perovskite RbCaH₃, +0.8% isotropic strain within the (001) plane
functional: AK13
remark: doubtful
electron effective mass m*: 0.89 m₀

CH₈N₄O₄Se (P1̄, No. 2)
functional: HSEsol
electron effective mass m*: 0.87 m₀

B₄P₃As (I4̄2m, No. 121)
functional: AM05
remark: doubtful
electron effective mass m*: 0.30 m₀

Sr₂Bi₂O₇ (strontium bismuth oxide) (C2/m, No. 12)
functional: WC
electron effective mass m*: 0.45 m₀

SiS₂ (I4/mcm, No. 140), constrained to the SiSe₂ lattice
functional: r2SCAN+D3(BJ)
electron effective mass m*: 0.69 m₀

ZnSnSSe (P6₃mc, No. 186), +1% isotropic strain within the (0001) plane
functional: rev-vdW-DF2
electron effective mass m*: 0.42 m₀

Mg₄SiGe₃P₂As₆ (P1, No. 1), under uniaxial strain of -0.75% in the [001] direction
functional: PBEsol
electron effective mass m*: 0.14 m₀

ordered Al₀.₈Ga₀.₂Sb (I4̄, No. 82)
functional: vdW-DF3-opt1
remark: doubtful
electron effective mass m*: 0.06 m₀

Li-Nb-Ru-Pb compound LiNbRuPb (F4̄3m, No. 216)
functional: LDA
electron effective mass m*: 0.40 m₀

K₃In₂Br₅ (potassium indium bromide) (I4/mmm, No. 139)
functional: MS0
electron effective mass m*: 0.37 m₀

K₅HF₄ (R3̄m, No. 166)
functional: r²SCAN
electron effective mass m*: 0.55 m₀

KIn₃As₂Se₂ (P4̄m2, No. 115)
functional: PBEsol
remark: doubtful: the gap is so narrow that the bands may be inverted
electron effective mass m*: 0.05 m₀

SrSnZr₂O₆ (strontium tin zirconium oxide) (R3, No. 146), at 8 GPa
functional: HSE06
electron effective mass m*: 0.69 m₀

delafossite InAgO₂, sheared by +3.38% between the [11̄00] and [112̄0] axes
functional: PBEsol
remark: doubtful: the gap is so narrow that the bands may be inverted
electron effective mass m*: 0.30 m₀

ordered SnSe₀.₅Te₀.₅ (Pmn2₁, No. 31), under uniaxial strain of +0.8% in the [100] direction
functional: LDA
remark: doubtful
electron effective mass m*: 0.22 m₀

In2NbVO8 (P2)
functional: LAK
electron effective mass m*: 2.45 m₀